Within HSE06 hybrid DFT, AlBiO3 (space group C2/m) (+2% biaxial strain in the (001) plane) is found to have a calculated electronic band gap of 3.6 eV.

Within DFT-LDA, LiTaSe3 (space group R3c) is found to have a calculated electronic band gap of 0.5 eV.